Formula	Symmetry	Case	lab value	Theory	Remark	Result
LiCuVO4	Imma	on the r2SCAN structure	-	HSE06	on the structure from r²SCAN, of the electrons alone, at long wavelengths	refractive index n 2.06; n_max − n_min 0.214
ferroelectric LiTaO3	No. 161	-	smallest direct gap 4.9 eV (298 K)	PBE0	-	calculated minimum vertical gap between the valence and conduction bands 6.21 eV